First-principles data

| crystal | symmetry | functional | remark | result |
|---|---|---|---|---|
| Tl4Zn3F10 | I4/mmm | r2SCAN meta-GGA | elastically unstable | elastic tensor component C11 102 GPa; elastic tensor component C12 47.5 GPa; elastic tensor component C13 41.9 GPa; elastic tensor component C33 81.2 GPa; elastic tensor component C44 -2.1 GPa; elastic tensor component C66 30.9 GPa |
| triclinic Ag₂AlSe₄Te | P1 | r2SCAN+rVV10 | - | elastic tensor component C24 1.6 GPa; elastic tensor component C25 7.2 GPa; elastic tensor component C26 5.8 GPa; elastic tensor component C34 1.8 GPa; elastic tensor component C35 0.8 GPa; elastic tensor component C36 0.5 GPa |
| monoclinic Ga₄Mg₃Zn₂ | C2/m | r2SCAN meta-GGA | - | elastic tensor component C46 -6.5 GPa |
| monoclinic C₂H₅LiS | P2₁/c | r2SCAN+rVV10 | - | elastic tensor component C44 6.1 GPa; elastic tensor component C55 3.9 GPa; elastic tensor component C66 6.4 GPa; elastic tensor component C15 -0.6 GPa; elastic tensor component C25 -2.0 GPa; elastic tensor component C35 -3.5 GPa |